reaction 2 Ni(PF3)4(g) + 3/2 [AlCl3]2(g) + 9/2 H2(g) → Ni2Al3(s) + 8 PF3(g) + 9 HCl(g)
functional: RPBE//rev-vdW-DF2
remark: this method missed its lab check, putting depositions too far uphill
reaction energy (electronic): 9.97 eV
reaction Gibbs energy at 200 °C with all gaseous species at partial pressures of 1 bar: 2.72 eV
reaction Gibbs energy at 300 °C with all gaseous species at partial pressures of 1 bar: 1.33 eV
reaction Gibbs energy at 400 °C with all gaseous species at partial pressures of 1 bar: -0.04 eV

bare (110) face of Mo, one impact of a neutral 25 eV Ar atom, at normal incidence, aiming point 0.1 Å from the highest Mo atom, line of incidence 0.10 Å from surface Mo and 1.47 Å from Mo at a depth of 2.1 Å, substrate at 0 K, depths relative to the highest substrate atom, positive into the substrate
functional: r2SCAN molecular dynamics
remark: one trajectory, not a mean
projectile nearest-neighbour distance after 41.7 fs: 2.60 Å
projectile nearest-neighbour distance after 53.7 fs: 3.57 Å
projectile nearest-neighbour distance after 65.3 fs: 4.03 Å
projectile nearest-neighbour distance after 76.8 fs: 4.53 Å

surface step Rh(acac)3* → Rh(CH3C(O)CHC(CH2)O)(acac)2* + H* on a slab of Rh(111) carrying 3.2 preadsorbed C2H5 per nm², 1.57 nm² cell, acac: acetylacetonate
functional: harmonic transition-state theory on optB88-vdW//rev-vdW-DF2
remark: the same calculation in rev-vdW-DF2 missed its lab check on clean surfaces' barriers; may be too fast, as any rise to the separated fragments isn't counted
log10(kf/s⁻¹) at 200 °C: 7.8
log10(kf/s⁻¹) at 300 °C: 8.8
log10(kf/s⁻¹) at 400 °C: 9.5

otherwise H-covered Ge(110), band of the antisymmetric B-H stretch of BH2 bonded to Ge (one mode per cell) at the reacting site after the step BH3(g) → BH2* + H* (at two bonded surface atoms (bare Ge and bare Ge)), 1.4 nm² cell
functional: rev-vdW-DF2
remark: the product may have lower forms
average length of the stretching bonds: 1.198 Å

reaction Al(CH3CH(CH2)CH3)(CH3)* → Al(CH3CH(CH2)CH3)* + CH3* on Al-terminated D023-ZrAl3(110)
functional: harmonic transition-state theory on r2SCAN+rVV10//rev-vdW-DF2
remark: the same calculation in rev-vdW-DF2 missed its lab check on barriers; no saddle, as the path falls straight to the products
log10(kf/s⁻¹) at 200 °C: 12.7
log10(kf/s⁻¹) at 300 °C: 12.6
log10(kf/s⁻¹) at 400 °C: 12.6
lg(k_rev/s⁻¹) at 300 °C, site-normalised, unit coverages: 11.7

hydrogenated amorphous Si network (H12Si108) in which 10% of the atoms are H, reaction Si-H + CH3OH → Si-OCH3 + H2 of one molecule with one Si-H bond, at one 1.5 Å bond picked for a low transition state, with the attacked Si bonded to H at 1.50, Si at 2.35, Si at 2.45 and Si at 2.49 Å, and the leaving H to 1 Si, at the transition state
functional: r2SCAN+rVV10
remark: a learned potential made the glass; other bonds change too
atoms-in-molecules (AIM) charge on the Si undergoing attack: 0.35 e
Bader charge of the leaving hydrogen: -0.63 e
partial charge (Bader) on the molecule's O: -1.30 e
QTAIM charge of the transferred H atom: 0.59 e

α-cristobalite SiO2(101) with 4.9 single silanols per nm², C atom (in a molecule with no bond to the surface; bonded to 3 H and O; one of 3 alike) of intact adsorbed SiMe(OMe)3, coverage 0.61 per nm²
functional: r2SCAN on r2SCAN+rVV10 geometries
ground-state QTAIM charge of C: 0.46 e
Bader charge of C with the core hole (hole charge included): -0.56 e
number of electrons gained by the adsorbate on core-hole formation from Bader analysis, which overestimates the charge transfer: 0.06
max–min spread in initial-state C 1s chemical shifts among like atoms: 0.12 eV

hydroxylated anatase TiO2(001) surface (4.7 terminal OH/nm²), band of the torsion of OH bonded to Ti (the lower in wavenumber of 2 such; 2 modes per cell), simulation cell of 1.3 nm²
functional: r2SCAN+rVV10
remark: such values missed their lab check in r2SCAN+rVV10; the real surface's full reconstruction is left out
harmonic frequency ω of the band's lowest-frequency mode: 506 cm^-1
highest harmonic frequency in the band: 537 cm^-1

IrAl (Pm-3m), cleavage on the (111) plane, cut between atomic planes 0.86 Å apart, with Al outermost on one side and Ir on the other
functional: r2SCAN
remark: r2SCAN probably overstates the clean faces' magnetism
tensile stress across the cleavage plane when rigidly opened by 1.4 Å: 21.8 GPa
tensile stress across the cleavage plane when rigidly opened by 1.9 Å: 12.6 GPa
tensile stress across the cleavage plane when rigidly opened by 2.6 Å: 4.53 GPa
tensile stress across the cleavage plane when rigidly opened by 3.6 Å: 1.19 GPa

gas-phase ligand exchange between HfI4 and SiH2Cl2 to form HfHI3 and SiHCl2I
functional: transition-state theory with Eckart tunneling on PBE0-D3(BJ)//ωB97X-D3(BJ)
remark: not checked against measurements
log10 k_HPL at 100 °C (k in cm³/molecule/s): -27.6
log10 k_HPL at 200 °C (k in cm³/molecule/s): -24.9
log10 k_HPL at 300 °C (k in cm³/molecule/s): -23.2
log10 k_HPL at 400 °C (k in cm³/molecule/s): -21.9

N on O's site in amorphous Ga-Zn oxide (Ga:Zn = 2:1), mean over 6 sites with 2 Ga + 1 Zn around the replaced O
functional: HSE06
remark: a learned potential made the glass; not checked against measurements, and a related check on crystals missed
incorporation energy of ½N2 into the O vacancy (initial charge +2, final charge -1, Fermi energy at the CBM, negative if exothermic): -1.19 eV

amorphous In-Ga-Zn oxide (In:Ga:Zn = 3:1:1), O atom (bonded to 1 In, 1 Ga and 1 Zn at 1.92 to 2.06 Å), defect-free, quenched sample 7
functional: LAK on r2SCAN geometries
remark: such values missed their lab check; a learned potential made the glass
C_Q (e²qQ/h) of ¹⁷O: 4.01 MHz

interstitial O near the interface of Al2O3 on 4H-SiC(0001), 5.0 Å into the 4H-SiC from interface 2, the C face, (000-1), of 4H-SiC against Al2O3, bonded to 1 C + 2 Si at charge +2, bonded to 3 Si at charge -2
functional: r2SCAN
remark: one site in one model; the same calculation in HSE06 missed its lab check
effective correlation energy U_eff at charge state +1: 0.31 eV

gaseous AcOtBu, name: tert-butyl acetate
functional: G0W0@ωB97X-D3(BJ)//ωB97X-D3(BJ)
ionisation energy of occupied level 1, counted from the highest, degenerate levels grouped: 10.3 eV
ionisation energy of occupied level 2, counted from the highest, degenerate levels grouped: 11.0 eV
ionisation energy of occupied level 3, counted from the highest, degenerate levels grouped: 12.0 eV
ionisation energy of occupied level 4, counted from the highest, degenerate levels grouped: 12.5 eV
ionisation energy of occupied level 5, counted from the highest, degenerate levels grouped: 12.7 eV
ionisation energy of occupied level 6, counted from the highest, degenerate levels grouped: 13.4 eV

Mg at the coincidence interface of Ir(111) with Al-terminated α-Al2O3(0001), one solute atom per 0.77 nm², matched at 3:1 surface cells, rotated by 30°, Al2O3 strained by -1.1% and -1.1%
functional: r2SCAN
remark: not checked against measurements; an idealized interface, with no sites tried inside the Al2O3; the cell's two interfaces act on each other across the thin layer
free-surface segregation energy of a solute from a substitutional site in bulk Ir to the Ir fracture surface (negative if bound): -0.72 eV

AlAs (aluminum arsenide) (F-43m), uniaxial strain ⊥ (100), zero transverse strain
functional: r2SCAN
elastic strain energy per atom under a tensile strain of 36%: 805.7 meV per atom
elastic strain energy per atom under a tensile strain of 39%: 911.6 meV per atom
elastic strain energy per atom under a tensile strain of 42%: 1016.6 meV per atom
elastic strain energy per atom under a tensile strain of 45%: 1119.6 meV per atom

initially bare diamond(100), with symmetric dimers (2×1), after adsorbing 4.0 HCl per nm², removal of one surface atom as CCl2(g), cell area 1.01 nm²
functional: rev-vdW-DF2//r2SCAN+rVV10
remark: not checked against measurements; an upper bound; r2SCAN+rVV10's magnetism here may be an artefact
lowest-energy removal cost among the sites examined, any ligands taken off the surface: 9.24 eV

TiSi2 (Fddd), free-standing 1.24 nm thick (111) film, with a the shortest axis and c the longest, 20 atomic layers, both faces Si-terminated and cut 0.28 Å above the next Si layer, with 4.4 H atoms/nm² adsorbed in an ordered layer on the top face, 300 K, current along [1-10]
functional: PBEsol on rescaled r2SCAN geometries
remark: not checked against measurements; for the clean film: partly reconstructed from the ideal cut
ballistic conductance normalised by that of the bare film for the same transport direction: 0.704

Na2Si2O5 (amorphous), reaction Na-O + H2 → Na-H + H-O of one molecule with one Na-O bond, at one typical 2.23 Å bond of the attacked NaO5 unit, leaving-group O attached to 1 Si and 3 Na, its other bonds at 97°, 97° and 134° to this one
functional: r2SCAN+rVV10
remark: not checked against measurements; a learned potential made the glass; the search is unsure in glasses with a metal
reactant complex energy with respect to the isolated molecule and the empty glass: -0.16 eV

monoclinic HfO2 (P21/c), Al-S pair (Al_{Hf}–S_{O}), lowest-energy structure taken separately for each charge
functional: DD-r2SCAN
remark: not checked against measurements
defect relaxation volume in charge state +3 at EF = E_VBM: -0.2 Å³
relaxation volume for q = +3, EF at the CBM: 3.5 Å³
change in formation energy per unit tensile biaxial strain in the (001) plane for charge state +3 with the Fermi level at the valence band maximum: -104 meV/%
∂E_form/∂ε for [100] uniaxial loading with free lateral relaxation, tensile strain positive, charge +3, Fermi energy at the VBM: 76 meV/%

first transition state in the aqueous cleavage of the Si-O bond of Si(NH2)(OH)2-OSiH3 (a cluster model of silicon oxynitride) by H2F3⁻, 3 further explicit waters, etchant at 1 mol/L, associative path; at this point: Si-F forms
functional: B3LYP-D4/C-PCM
Si–O_LG distance (LG: leaving group): 1.620 Å
imaginary frequency magnitude: 111 cm^-1
forming Si–F bond distance: 2.479 Å
∠(forming bond, bond to LG): 78 °

4H-SiC(000-1) with one H on each top C atom, after adsorbing 1.0 O per nm², reaction 1/2 O2(g) → O(surface), cell area 0.98 nm²
functional: rev-vdW-DF2//r2SCAN+rVV10
remark: r2SCAN+rVV10 missed its lab check on metals; a rebuilt layer, which a real surface needn't reach; on the hexagonally stacked one of this polytype's two terraces
cumulative average reaction energy up to this coverage, starting from zero: -1.89 eV

amorphous 2:1:3 indium-gallium-zinc oxide, O atom (bonded to 2 Ga and 1 Zn; 3.11 Å from the defect) at an O vacancy holding two H (charge +2; as one H on metal and a hydroxyl; the missing O was bonded to 2 In and 2 Zn; nearest metals In at 2.1 Å, In at 2.2 Å, Zn at 2.6 Å, Zn at 3.1 Å and Zn at 3.2 Å)
functional: r2SCAN
remark: not checked against measurements; a learned potential made the glass; without the cell's charged background, about 0.2 eV higher per unit of positive charge; with the core hole its sign may differ
initial-state O 1s binding energy relative to the average for oxygen in the defect-free film: 0.41 eV
O 1s binding energy shift without final-state effects, relative to the same atom in the absence of the defect: 0.23 eV

ionization of [Y(C2H3O2)(H2O)6]²⁺ in water to H⁺ and the conjugate base [Y(C2H3O2)(OH)(H2O)5]⁺, ligand, in any protonation state: acetate
functional: ωB97M-V/SMD//B3LYP-D4 with 12 explicit outer waters plus a DLPNO-CCSD(T) correction found without them
remark: the same calculation in ωB97M-V/SMD missed its lab check; the method's mean absolute error on like measurements is 1.9 log units
pK_a at 25 °C: 7.9

BCl3⁺ + THF + 2 e⁻ channel of gas-phase electron-impact ionization of BCl3(thf), thf: tetrahydrofuran
functional: CCSD(T)//ωB97X-D3(BJ)
remark: not checked against measurements
thermochemical threshold at 0 K: 12.34 eV

W(110) (one adatom), reaction W(CO)5* → W(CO)5(g) at the added W atom (originally bonded to 4 W), cell area 1.77 nm²
functional: r2SCAN+rVV10
remark: not checked against measurements; a state may be metastable
desorption energy (E_des) of the etch product: 6.57 eV

interstitial Sn in amorphous SiBCN containing 8% H, q = +2, midgap Fermi level, mean over the most stable site in each supercell
functional: DD-PBE0 on r2SCAN geometries
remark: not checked against measurements; the glass is a bond-switching model; the guest binds to a flaw of the glass in some cells; the glass settled further in some cells
insertion energy relative to an isolated Sn atom: -1.63 eV

non-crystalline Si3N4 with surface concentrations [NH2] = 4.3 nm⁻² and [NH] = 4.3 nm⁻², etch step (*N)3Si(NH2) + HF(g) → (*N)3SiF + NH3(g) (HF replacing NH2, with a neighbouring group of the surface as the proton's relay), Si site with initial Si-N bond lengths of 1.72, 1.75, 1.77 and 1.77 Å, cleavage of the 1.72 Å bond, 1.16 nm² surface cell
functional: transition-state theory on r2SCAN+rVV10
remark: this method missed its lab check on barriers; its edge-sharing tetrahedra may be unusually reactive; one patch of a glass that a learned potential made; one site of one small amorphous model; the surface is metastable, as it has a lower form
log₁₀[r(1 Torr, 250 °C)/s⁻¹] for reaction from the gas phase (r per free site): -1.8
log₁₀[r(1 Torr, 600 °C)/s⁻¹] for reaction from the gas phase (r per free site): -0.4
log10(k/s⁻¹) for barrier crossing from the adsorbed state at 25 °C: -10.3
log10(k/s⁻¹) for barrier crossing from the adsorbed state at 250 °C: -0.7
log10(k/s⁻¹) for barrier crossing from the adsorbed state at 600 °C: 4.3

reaction NbH3Cp2(g) + 2 SiHCl3(g) + 3/2 H2(g) → NbSi2(s) + 2 CpH(g) + 6 HCl(g)
functional: ωB97M(2) with measured sublimation enthalpies and rev-vdW-DF2's formation energy of the solid
remark: the same calculation in ωB97M-V missed its lab check
heat of reaction at 298 K (ΔH): 4.00 eV

MnCl2(10-14), reaction Mn(PEt3)* + PEt3(g) → Mn(PEt3)2* at a top Mn atom (originally bonded to 5 Cl), 1.58 nm² cell
functional: r2SCAN+rVV10
remark: not checked against measurements; a state may be metastable
ligand-uptake reaction energy: -0.46 eV

SnO2 (amorphous), reaction Sn-O + H2O → Sn-OH + H-O of one molecule with one Sn-O bond, breaking one 1.93 Å bond, chosen for its low saddle-point energy, between an attacked Sn with 5 O ligands and a leaving O linking 2 Sn at an angle of 128°
functional: PBE0-D3(BJ) on r2SCAN+rVV10 geometries
remark: barely checked against measurements; a learned potential made the glass; probably about 0.2 eV too low, to judge by coupled cluster on molecules; the search is unsure in glasses with a metal; next to no barrier is left with zero-point energy; the attacked bond doesn't fully break
E_act with respect to the molecule's most favorable state next to the bond: 0.03 eV

antipolar Pbca phase of ZrO2 with La and W substituted on 6.25% and 3.12% of the cation sites, respectively, zero pressure, one Zr29La2WO64 SQS
functional: LDA
remark: not checked against measurements
relative energy with respect to the ferroelectric Pca2_1 phase: -15.0 meV per formula unit